compound  space group  method  density of states within about 0.2 eV of the Fermi level [states/eV per atom]  spin polarisation near the Fermi level [%]  largest spin moment on one atom [μB]
O6 Ru1 Sr2 Ti1  P4/mmm, tetragonal  r²SCAN  0.134  -90.22  1.105